{"compound": "non-crystalline HfOF2", "system": "reaction Hf* + 4 F* + 2 HI(g) → Hf vacancy + HfF2I2(g) + 2 HF(g) at a top Hf atom (originally bonded to 6 F), periodic surface cell, 1.39 nm² in area", "method": "r2SCAN+rVV10", "remark": "this method missed its lab check on which materials etch; one site of one small amorphous model", "overall reaction energy, normalised to the number of atoms removed [eV]": 3.59}